BaSi6N8 (#44)
functional: r2SCAN+rVV10
ρ: 3.88 g/cm3
energy above the convex hull of competing phases: -16 meV/atom
energy of cohesion: 6.01 eV per atom

ScGaO3 (scandium gallium oxide) (#12), wavelength: 193, thickness: 2000, diameter: 50, bias: 3, gap: HSE06, bands: semilocal
functional: AMSET (on r2SCAN's bands)
μ_e in the photodiode: 112.1 cm²/Vs
mobility μ_p of holes in the photodiode material: 4.4 cm²/Vs

Ca3YPd4 intermetallic (#123)
functional: r2SCAN, intrinsic part, bands filled at 300 K
σ_SH (r2SCAN, spin ∥ spin current): 9 ħ/e S/cm
intrinsic spin Hall conductivity calculated with r²SCAN: 134 ħ/e S/cm

Hf2AlC MAX phase (P63/mmc)
functional: r²SCAN
ω_max(Γ) without LO-TO splitting: 601 cm-1

Li2HgSnTe4 (lithium mercury tin telluride) (#121)
functional: r²SCAN
r2SCAN-BTE phonon thermal conductivity at 300 K, maximised over all directions: 1.87 W m-1 K-1

ZrTi2SnN (zirconium titanium tin nitride) (#63)
functional: r²SCAN
modulus of rigidity (G): 68 GPa
elastic modulus: 176 GPa

LiHf4Te8 (C2/m), (001) surface
functional: r²SCAN
work function Φ: 3.9 eV

Sm2MgSe4 (samarium magnesium selenide) (#227)
functional: r²SCAN
remark: with a line 86% as strong at 231 cm⁻¹
wavenumber of the most intense infrared absorption band: 121 cm-1

Ti3InN (Pm-3m)
functional: r2SCAN, from the optical spectrum
plasma frequency of the conduction electrons: 0.96 eV

La3CoGa10 intermetallic (#71)
functional: GGA-PBEsol
formation energy per atom: -0.6 eV per atom

ordered Ga0.2Al0.8Sb (#44), temperature: 300
functional: HSE
component of the lattice thermal conductivity tensor along c at 300 K (DFT-HSE06, BTE): 38.40 W m-1 K-1

Pr2Pd4P3 (I-4m2)
functional: r²SCAN
remark: 4f moments left out
net magnetic moment μ: 0.0 μB/atom

Tm3S4 (thulium sulfide) (#65)
functional: r2SCAN+rVV10
modulus of rigidity (G): 52 GPa
elastic modulus: 128 GPa

ordered Mg0.75Zn0.25O (#221), temperature: 300
functional: Boltzmann equation in the hybrid HSE06
average lattice thermal conductivity at 300 K from the Boltzmann transport equation (HSE06): 22.16 W m-1 K-1
HSE06-BTE phonon thermal conductivity at 300 K, minimised over all directions: 22.16 W m-1 K-1
κ_L,max/κ_L,min at 300 K (HSE06, BTE): 1.00
mean relative phonon linewidth at 300 K (BTE, HSE06): 1.61 %
off-diagonal fraction κ_OD/κ_L at 300 K from phonon Boltzmann transport at the HSE06 level: 2.93 %

Y2Sc2Ga2O (I4/mmm), temperature: 300, mass of: Y, mass: 45.0
functional: Boltzmann equation in r2SCAN, with Y's mass set to 45
remark: without scattering by electrons; metallic, and in good metals electrons carry most of the heat; the lattice part leaves out scattering by electrons, so may be too high
b-direction κ_ph at 300 K from the Peierls–Boltzmann equation at the r²SCAN level, with one element assigned a different atomic mass: 12.84 W m-1 K-1
κ_L along c at 300 K (r2SCAN BTE, mass of one atomic species changed): 4.76 W m-1 K-1

LaBiO3 (lanthanum bismuth oxide) (#161)
functional: AMSET (on r2SCAN's bands)
μ_e in the photodiode: 6.2 cm²/Vs
mobility μ_p of holes in the photodiode material: 1.4 cm²/Vs

Cd3Se2S (Cmc21)
functional: HSE
calculated VBM–CBM gap: 1.8 eV

LuTiTaO6 (lutetium titanium tantalum oxide) (#14)
functional: r2SCANh
static relative permittivity: 23

monoclinic BiScO3
functional: HSE
calculated VBM–CBM gap: 3.8 eV

ordered In1.5Ga0.5O3 (#146)
functional: HSE
calculated smallest valence-to-conduction band separation at the same k-point: 3.08 eV

Rb2HgSnSe4 (rubidium mercury tin selenide) (#121)
functional: r²SCAN
modulus of rigidity (G): 12 GPa
elastic modulus: 30 GPa

sulvanite-type Cu3NbSe4
functional: r2SCAN+rVV10
net magnetic moment μ: 0.0 μB/atom

LiOsGe4 (lithium osmium germanide) (#140)
functional: the Boltzmann equation for a metal (on r2SCAN's electron-phonon coupling, with PBEsol's spin-orbit correction)
conduction-electron mean free path at 300 K calculated with r2SCAN plus any correction for spin-orbit interaction: 3.9 nm
phonon-limited electrical resistivity at 300 K: 62.31 uOhm cm
line resistivity at 8 nm linewidth and 300 K (square cross-section, r2SCAN with any spin-orbit coupling correction): 36.6 uOhm cm
Drude relaxation time at 300 K (r2SCAN, with any spin-orbit correction): 6.0 fs
maximum-to-minimum directional resistivity ratio from r2SCAN with any spin-orbit coupling correction: 4.18
phonon-limited resistivity at 300 K along the most conductive direction (r2SCAN, with any spin-orbit correction): 30.70 uOhm cm

NaAlH4 (sodium aluminum hydride) (#88)
functional: QSGW with the vertex
fundamental gap from vertex-corrected quasiparticle self-consistent GW: 7.66 eV
minimum direct band gap from QSGW with vertex corrections: 7.81 eV